## hexagonal Ir-Co compound IrCo₅ (space group P-62m), Zn_Co center (next to 9 Co and 3 Ir), 1 out of 30
r²SCAN+rVV10 results
remark: doubtful
net spin moment of the cell: 56.15 μB

## Ta3TiCu6Ga2 (space group Cm)
PBEsol results
remark: doubtful: it relaxed to a cell whose proportions differ from the given one's by over 8%
formation energy: 0.0 eV per atom

## tetragonal YScCr₂O₈ (yttrium scandium chromium oxide) (space group I-4m2), (100) facet, 10.4 Å slab
HSE06 results
remark: doubtful: the run may have ended in a false, metastable or unconverged electronic or spin state
theoretical band gap: 0.0 eV

## monoclinic MgHgTeSe (space group Pm)
r2SCAN results
formation energy: -0.7 eV per atom

## Sr4Cu3AgZn2 (space group Cm)
BEEF-vdW results
density of states within about 0.4 eV of the Fermi level: 0.549 states/eV per atom
energy of mixing from Sr2Cu2Zn and Sr2Ag2Zn in the Immm structure: 2.117 meV/atom

## Ba2AuIn3Al4 (space group P-4m2)
r²SCAN+D4 results
density of states within about 0.4 eV of the Fermi level: 0.341 states/eV per atom

## Sc5Se4S (space group I4/m)
r2SCAN results
lattice constant a: 8.588 Å
lattice constant c: 5.400 Å

## triclinic Pb₃CdSn₃Te₇ (lead cadmium tin telluride) (space group P1), neutral Cd_Te center (site 4 of 7), periodic cell with 28 atoms
WC results
theoretical gap between filled and empty levels: 0.000 eV

## tetragonal Y-Sc-Pd compound YSc₂Pd₃(110) surface (space group P4/mmm), 4.7 Å slab
PBEsol results
theoretical band gap: 0.0 eV

## cubic Mg-Hf-Ni compound MgHfNi₄ (space group F-43m), neutral Hᵢ center, periodic cell with 24 atoms
r²SCAN+rVV10 results
density of states within about 0.4 eV of the Fermi level: 0.686 states/eV per atom

## tetragonal RbMgH₂F (space group P4/mmm), neutral Mgᵢ center, periodic cell with 40 atoms
DD-r²SCANH results
theoretical gap between filled and empty levels: 2.970 eV

## cubic Ti-Sn compound Ti₃Sn (space group Pm-3m), vanadium replacing tin, 1 out of 8
r2SCAN results
substitution energy: 1.3 eV

## Ti2RhPtCu2Al2 (space group P-4m2), neutral Cu vacancy (site 2 of 2), 32-atom cell, from the pure elements
HSE06 results
remark: doubtful: it includes the strain energy of another functional's geometry
formation energy: 0.6 eV

## Ta3Ti2WRu6 (space group Imm2)
PBEsol results
volume: 15 Å³ per atom

## anti-CdI2-type Ti₂O, S_O center, 1 out of 9
HSE06 results
substitution energy: 3.9 eV

## monoclinic In₂Al₂Se₃S (space group Cm)
r2SCAN results
remark: doubtful: the cell and its end members may not have kept one structure
energy of mixing from InAlS2 and InAlSe2 in the C2/m structure: 5.724 meV/atom